First-principles data

Crystal; Method; EBS(MS = 1/2) − E(S = 3/2) [kJ/mol]
gaseous IrF2; ωB97M-V//PBE0-D3(BJ); 38.2